DFT results

| Crystal | System | Theory | Remark | Result |
|---|---|---|---|---|
| Si(100)-(2×1), with one H on each dimer atom versus amorphous SiO2 with 4.1 OH per nm² | initial uptake of HfCl4 after the inhibitor trimethoxy(propyl)silane (100 Pa; a full layer wherever it stays), precursor at 10 Pa | transition-state theory on r²SCAN+rVV10 (no better than guessing on published processes) | this method missed its lab check on sticking probabilities; first steps on ideal surfaces, not a film's selectivity; one patch of a glass that a learned potential made; the limits are for a further step that takes 1 s or no time; the slab has a lower form; this approach missed its lab check on selectivity | lower limit of log₁₀[r_uptake(H-terminated Si)/r_uptake(SiO₂)] at 150 °C -20.1; lower limit of log₁₀[r_uptake(H-terminated Si)/r_uptake(SiO₂)] at 250 °C -17.1; lower limit of log₁₀[r_uptake(H-terminated Si)/r_uptake(SiO₂)] at 350 °C -15.0; upper limit at 150 °C of log10(uptake rate on H-terminated Si / uptake rate on SiO₂) -13.7; upper limit at 250 °C of log10(uptake rate on H-terminated Si / uptake rate on SiO₂) -11.9; upper limit at 350 °C of log10(uptake rate on H-terminated Si / uptake rate on SiO₂) -10.7 |
| CsCl-type LuHg | geometry optimized at the r²SCAN level | HSE06 | - | ballistic conductance per unit area across the (001) plane 0.541 ×10¹⁵ S/m²; ballistic conductance per unit area across the (110) plane 0.642 ×10¹⁵ S/m²; ballistic conductance per unit area across the (111) plane 0.687 ×10¹⁵ S/m² |
| am-Ga₂O₃ | Ga atom (bonded to 5 O; to 6 O without the defect; 2.78 Å from the defect) at interstitial H (charge +1; as a hydroxyl; nearest metals Ga at 2.5 Å, Ga at 2.7 Å, Ga at 2.8 Å, Ga at 2.8 Å and Ga at 2.8 Å) | r2SCAN | such values missed their lab check; a learned potential made the glass | ⁷¹Ga quadrupolar coupling constant C_Q 18.2 MHz; EFG asymmetry parameter η 0.64 |
| hydrogen interstitial defect in amorphous In-Ga-Zn oxide of metal composition In:Ga:Zn = 2:1:1 | total charge -1, hydroxyl O with neighbours Ga (2.03 Å) and In (2.30 Å), 1.97 Å between H and the next O | r2SCAN | a learned potential made the glass; this method's wavenumbers just missed their lab check | harmonic O–H stretch wavenumber 3469 1/cm; length of the O–H bond 0.980 Å; q_Bader(H) 0.61 e |
| clean Si(001)-(2×1) apart from the reaction site | reaction SiHCl2* → SiHCl* + Cl* (decomposition of an adsorbed fragment; the group's Cl moves to a surface Si atom that is three or more bonds from its site, and its Si atom bonds to a surface Si atom that is two bonds from its site) at the two atoms of one dimer (Si-SiHCl2 and Si-H), 2.36 nm² surface cell | r²SCAN+rVV10 | a state with two lone dangling bonds may have a lower, spin-polarized form | zero-point energy correction to the reaction energy 0.01 eV |
| W_6 on clean α-MoO₃(010) | most stable cluster geometry obtained, surface reaction not included | HSE06+D3(BJ)//r²SCAN+rVV10 | the same calculation in r2SCAN+rVV10 missed its lab check; an atom lies within the surface; rests on an intact structure that is metastable against reacting with the surface; the program warned about an electronic state | average binding energy per atom of the supported cluster, free-atom reference (positive = bound) 6.58 eV |
| clean NiSi(010) slab (Miller indices referred to the Pnma cell with b shortest) | surface Ni atom (bonded to 5 Si, and to Mo of the adsorbate; level with the adsorbate-free surface's top heavy atom) beside reacted Mo(CO)6 (split into C5MoO5 (on Ni and Si) and CO (on Ni)), surface coverage 0.89 nm⁻² | r²SCAN ΔSCF on r²SCAN+rVV10 geometries | its lab check passed, but had no case like this; the thin slab distorts; the surface is metastable, as it has a lower form; other products may be lower | Ni 2p3/2 binding energy shift relative to the substrate peak -0.96 eV; Ni 2p3/2 core-level shift excluding final-state screening, relative to the same line of the substrate -0.76 eV; ΔBE_final(Ni 2p3/2) vs. substrate peak -0.20 eV |
| the gas-phase reaction Ga(NEt2)3 + HF → GaF(NEt2)2 + HNEt2 | - | ωB97M(2)//PBE0-D3(BJ) | not checked against measurements | 298 K reaction enthalpy -63.6 kJ mol⁻¹ |